DFT results

According to PBEsol+D3, Cd2Ga2Sn3 (C2/c) (P-1 order with 75% unlike pairs) has a density of states within about 0.4 eV of the Fermi level of 0.444 states/eV per atom.